Calculated properties

Calculations on AuAg2InSn (space group Fmm2) with DFT (LDA) yield a density of states within about 0.4 eV of the Fermi level of 0.370 states/eV per atom.
With r2SCAN+SOC, we obtain for a tetragonal NbSiSb(101) slab (space group P4/nmm) (t_film = 6.6 Å) a work function of 4.76 eV.
Calculations on the point defect Mn_Pt (site 3 of 3) in orthorhombic Pt₅Pd₂Zn (space group Pbam) (10% Mn-doped) with DFT-r2SCAN yield a density of states within about 0.4 eV of the Fermi level of 0.874 states/eV per atom, a spin polarisation near the Fermi level of -0.39 %, a net spin moment of the cell of 5.487 μB and a largest spin moment on one atom of 4.163 μB.
Calculations on a rhombohedral Sc₃Zr₂N₄(10-11) slab (space group R-3m) (t_film = 5.5 Å) with HISS yield a work function of 3.57 eV.
Calculations on the point defect Re_Ru in 6H-perovskite Ba₃LaRu₂O₉ (substitution level 1/4) with r2SCAN+D3(BJ) yield a calculated widest gap near the Fermi level of 0.356 eV and a calculated gap between filled and empty levels of 0.000 eV.
Calculations on L12 CrCo3 (space group Pm-3m) with HISS (remark: doubtful: the cell isn't fully relaxed) yield a calculated band gap of 0.00 eV.
Calculations on the (101) surface of Tl2PtCl4Br2 (space group I4/mmm) (22.8 Å film) with DFT-PBEsol yield an electron affinity of 5.29 eV.
Calculations on the point defect Ga_Si (next to 4 Mn and 1 Si) in tetragonal MnFeSi₄ (space group P4/mmm) (substitution level 1/36) with DFT-HSE06 yield a density of states within about 0.4 eV of the Fermi level of 0.075 states/eV per atom, a spin polarisation near the Fermi level of 3.36 %, a net spin moment of the cell of 6.904 μB and a largest spin moment on one atom of 1.318 μB.
Calculations on the point defect Lu_La (site 3 of 3) in tetragonal La₄Cu₄O₄SSe₃ (space group P4mm) (substitution level 1/8) with DFT-HSE06 yield a calculated widest gap near the Fermi level of 2.727 eV and a calculated gap between filled and empty levels of 2.727 eV.
Calculations on the neutral point defect V_Cs in triclinic Cs₂SnZn₂Te₄ (space group P-1) (27-atom cell, chemical potentials of the pure elements) with DFT-PBEsol yield a formation energy of 2.25 eV.
Calculations on monoclinic BiSb₃S₂Se₂Te₂ (space group Pm) with rev-vdW-DF2 yield a volume of 28.7 Å³ per atom.
With DFT-PBEsol, we obtain for a (0001)-oriented film of Y₃Co₂ (about 12 Å thick, with dysprosium in place of the outermost yttrium) a calculated band gap of 0.00 eV.
With DFT-r2SCAN, we obtain for the (110) surface of BaSr2Zn (space group P4mm) (8.5 Å film) a calculated band gap of 0.00 eV.
Calculations on the point defect S_Se (site 2 of 3) in triclinic Tl₂GeSe₃ (space group P-1) (substitution level 1/18) with DFT-r2SCAN yield a calculated widest gap near the Fermi level of 1.424 eV and a calculated gap between filled and empty levels of 1.424 eV. Experimentally, undoped Tl2GeSe3 (triclinic, P-1) has a band gap of 1.7 eV.
Calculations on a neutral Mn vacancy (6-fold site) in Mn7CdO12 (space group Im-3) (40-atom cell, from the pure elements) with DFT-r2SCAN (remark: doubtful) yield a formation energy of 4.43 eV.
Calculations on a two-dimensional crystal of monoclinic Sn₄GeS₄Se₆ (space group Cm) (1 monolayer) with HSE06+D3(BJ) yield a calculated smallest direct gap of 1.357 eV and a hole mass (harmonic mean over directions) of 0.332 m_e.